Q: What does PBEsol ΔSCF on r²SCAN+rVV10 geometries give for an O atom (in C11H20O2; bonded to H and C; donating an H bond to O) of reacted 2,2,6,6-tetramethyl-3,5-heptanedione (enol) (turned into C12H23O2 (with CH3 from the slab, on Si)) on amorphous SiO2 with 2.1 OSiMe3 and 2.1 OH per nm² (coverage 0.69 per nm²) (remark: its lab check passed, but had no case like this; one small patch, and a learned potential made the glass; the surface is metastable, as it has a lower form; other products may be lower)?
A: The core-level O 1s binding energy (from the vacuum level of the adsorbate-free surface, calibrated to one measured line) is 537.38 eV and the core-level O 1s binding-energy shift (relative to the substrate's own line) is -0.16 eV.

Task: estimate the r²SCAN ΔSCF on r²SCAN+rVV10 geometries result for a surface O atom (bonded to 3 Hf, and to Ge of the adsorbate; 1.3 Å below the adsorbate-free surface's top heavy atom) beside reacted GeCl4 (split into Cl3Ge (on Hf and O) and Cl (on Hf)) on hydroxylated monoclinic HfO2(-111), with 2.3 terminal OH and 2.3 bridging OH per nm² (coverage 0.76 per nm²) (remark: its lab check passed, but had no case like this; other products may be lower).
Answer: core-level O 1s binding energy (from the vacuum level of the adsorbate-free surface, calibrated to one measured line) 535.11 eV, core-level O 1s binding-energy shift (relative to the substrate's own line) -0.09 eV, initial-state part of the O 1s shift (relative to the substrate's own line) -0.02 eV and final-state (screening) part of the O 1s shift (relative to the substrate's own line) -0.07 eV